Formula & Space group & System & expt. & Method & Remark & Ionization potential [eV] \\
\hline
Ga$_2$Te$_5$ & I4/m, tetragonal & (100) facet, 7.9 Å thick & - & PBEsol & - & 5.29 \\
alpha-MgH$_2$ & - & (001) facet, 12.0 Å thick & - & HSE06@PBE & - & 6.19 \\
LaAsTe & Pnma & (010) surface, 8.3 Å film & - & HSE06@PBE & - & 4.36 \\
CaH$_4$CdO$_4$ & - & neutral hydrogen vacancy (site 2 of 2) in a sheet, supercell of 20 atoms & - & PBE+D3(BJ) & doubtful & 4.48 \\
chalcopyrite MgSnAs$_2$ & I$\bar{4}$2d, tetragonal & (110) facet, 4.3 Å thick & - & r2SCAN & - & 5.68 \\
BaSnS$_2$ & - & film with its surfaces parallel to the (010) planes, roughly 12 Å in thickness, outermost Ba sites occupied by Pb & - & HSE06@PBE & - & 5.30 \\
4H-SnS$_2$ & - & free-standing 2D crystal, thickness of 4 layers & SnS2 (P-3m1): ionisation energy = 6.44 eV (single crystal, 300 K, slight surface contamination, possible band bending, XPS) & HSE06+D3(BJ) & - & 7.20 \\
InGa2As3 & I-4m2 & (100) surface, 4.2 Å film & - & RPBE & - & 4.89 \\
ordered WS$_{1.5}$Se$_{0.5}$ & Pmc2$_1$, orthorhombic & free-standing 2D crystal, 1-layer slab & - & HSEsol & doubtful & 6.18 \\
ordered PbS$_{0.2}$Se$_{0.8}$ & Immm, orthorhombic & (010) facet, 9.3 Å thick & - & PBE & - & 4.52 \\
zinc-blende GaN & F-43m & (110) surface, 6.4 Å film & GaN (P63mc): ionisation energy = 7.5 eV (p-type; sum of electron affinity and band gap) & HSE06@PBE & - & 6.67 \\
vacancy-ordered double perovskite Cs$_2$SnBr$_6$ & - & (111) facet, 12.5 Å thick & - & r2SCAN & - & 6.56 \\